Computed values

We ran PBEsol on O at a vacancy of Pd near Pd on Al's site in AlPd (P213) (remark: not checked against measurements) and found that its formation energy relative to that of interstitial O next to a vacancy of Al is -0.50 eV.